Computed values

PdPtCu2O4 [P2/m] by PET-MAD-S 1.6 (machine-learned potential) -> mixing energy relative to PtCuO2 and PdCuO2 in the R-3m structure -18.00 meV/atom